Computed values

## low-density non-crystalline InGaZnO4 (mass density 5.53 g/cm³), Zn atom (bonded to 5 O at 1.93 to 2.45 Å), undefected host, quenched structure no. 5
r2SCAN with semicore states results
remark: such values missed their lab check; a learned potential made the glass
QCC C_Q for Zn-67: -33.3 MHz